DFT results

As substituting for Si at the Σ7 (321)[-111] symmetric tilt grain boundary in diamond-cubic Si, charge +1, one solute atom per 1.66 nm² by DD-PBE0 (remark: not checked against measurements; no finite-size charge correction) → segregation energy from a substitutional site in bulk Si (negative if bound) (most stable site) -0.29 eV
ligand detachment step on Al3Ti(110) with Al termination (Ti(CH3C(CH2)CH3)Br3* → TiBr3* + CH3C(CH2)CH3*) by harmonic transition-state theory on r²SCAN+rVV10//rev-vdW-DF2 (remark: the same calculation in rev-vdW-DF2 missed its lab check on barriers; may include the slab's own magnetism; the program warned about an electronic state) → log10 of the backward rate constant in s⁻¹ (300 °C, per site at unit coverages) 6.7
gas-phase protolysis Rh(Me-amd)(CO)2 + HCOOH → Rh(HCOO)(CO)2 + HMe-amd, HMe-amd: N,N'-dimethylacetamidine, Me-amd: N,N'-dimethylacetamidinate by r²SCAN-D4//ωB97X-D3(BJ) (remark: the same calculation in ωB97M-V missed its lab check on transition metals' reaction enthalpies) → reaction enthalpy at 298 K 15.7 kJ/mol
W impurity at the coincidence-matched Ru(0001)/Ta(110) (bcc) heterointerface, one solute atom per 0.76 nm², with Ta strained 0.2% and -1.8% to fit a 6:5 surface-cell match at 19.5° rotation by DFT (r2SCAN) (remark: not checked against measurements; an idealized interface, with no sites tried inside the Ta) → segregation energy from a substitutional site in bulk Ru (negative if bound) (most stable site) -0.10 eV
TiSi2 in Fddd, Ni migration by the vacancy mechanism, on Ti's site, paired with a vacancy of Ti, axes a < b < c by optB86b-vdW on r²SCAN geometries (remark: not checked against measurements; an upper bound; may be too low, as another hop didn't converge; activation energies built on it missed their lab check) → migration barrier (along [110]) 3.95 eV, top of the highest hop in which the guest moves (above the lowest guest-vacancy pair) 2.87 eV
tBuCOOH adsorbed on amorphous HfO2 with 6.7 OH per nm², molecular adsorbate, areal density 0.84 nm⁻² by RPBE-D3//r²SCAN+rVV10 (remark: not checked against measurements; one small patch, and a learned potential made the glass; at best metastable, as a reacted form is lower in r2SCAN+rVV10) → adsorption energy (negative if bound) -1.27 eV
cubic NiSc2 in Fd-3m, no. 227, r2SCAN-optimized geometry by r²SCAN + Boltzmann transport with a constant relaxation time (remark: this method missed its lab check on Hall coefficients for a constant mean free path) → ordinary weak-field Hall coefficient at 295 K (negative if electron-like) 11.7 ×10⁻¹⁰ m³/C
bare TiC(100), H2 adsorbed, 1.21 nm² cell by rev-vdW-DF2//r²SCAN+rVV10 (remark: not checked against measurements) → molecular adsorption energy (negative if bound) -0.13 eV
vacant O site near the boundary between non-crystalline Al2O3 and non-crystalline InGaZn4O7, 0.2 Å into the amorphous InGaZn4O7 from interface 2, total charge 0, reaction: the O vacancy + H2 → 2 H on its cations by DFT (r2SCAN) (remark: one path at one site in one model; not checked against measurements) → energy of the initial state relative to the neutral site alone and H2 in the gas 0.31 eV, energy of the transition state relative to the neutral site alone and H2 in the gas 1.18 eV, energy of the final state relative to the neutral site alone and H2 in the gas 0.12 eV
solution-phase reaction SiH(OH)(CH3)(SiH3) + H2O2 → Si(OH)2(CH3)(SiH3) + H2O (solvent: water), 1 M in pure H2O, no dissociation, no explicit solvent waters by r²SCAN-D4/SMD//B3LYP-D4 (remark: checked against only a few measurements) → Gibbs energy of reaction at 25 °C -438.2 kJ/mol
interstitial O impurity at an asymmetric Σ27 grain boundary in fcc Rh, (1 -4 1)/(-11 -4 5), misorientation 35.4°, site ranked 18 of 146 by stability with a machine-learned interatomic potential (1 = most stable), 1.09 solute atoms/nm² by r²SCAN + Landauer transport (remark: this method missed its lab check on pure metals' clean boundaries) → specific resistance added to the clean boundary's 0.016 fΩ m², specific resistance 0.461 fΩ m², mean electron reflection probability (incident from the (1 -4 1) grain) 52.2 %, mean electron reflection probability (incident from the (-11 -4 5) grain) 51.8 %, Landauer conductance per area 1.129 ×10¹⁵ S/m²
wurtzite GaN with Mg on 8.33% of the cation sites and Zr on 8.33% of the cation sites, stress-free, one quasi-random Ga40Mg4Zr4N48 cell, uniform polarization reversal through the layered hexagonal structure by HSE06 on r²SCAN+rVV10 geometries (remark: not checked against measurements) → switching barrier 340.9 meV per formula unit
monoclinic ZnGaInO4 in P2/m, no. 10, F interstitial, cation-ordered structure, total magnetic moment 3 μB for q = +2 and 2 μB for q = +1, metastable configuration at q = +1 by HISS (remark: the same atoms are lower as another defect; such barriers missed their lab check, and real ones can be far lower) → classical capture barrier from the configuration-coordinate curves (hole capture at charge +1) 0.13 eV
antipolar orthorhombic ZrO2 (Pbca) with 6.25 cat.% Gd, 6.25 cat.% Sc and charge-compensating oxygen vacancies (3.12% of O sites), 0 GPa, Zr28Gd2Sc2O62 quasirandom supercell, single configuration by r²SCAN+rVV10 → effective coordination number of O 3.4, mean bond length of O 2.148 Å
the gas-phase reaction PMe2(NH2) → PMe2 + NH2 by r²SCAN-D4//PBE0-D3(BJ) (remark: not checked against measurements) → bond dissociation enthalpy at 298 K 314.4 kJ/mol
NH3 adsorbed on the clean Ta(110) surface, molecular adsorbate, areal density 0.81 nm⁻² by r²SCAN+rVV10 → deformation energy of the surface 0.26 eV, deformation energy of the adsorbate 0.01 eV, interaction energy of the deformed adsorbate and surface -1.52 eV, nonlocal dispersion term of the adsorption energy -0.15 eV, zero-point energy change on adsorption 0.10 eV, highest harmonic wavenumber of the adsorbate 3533 cm-1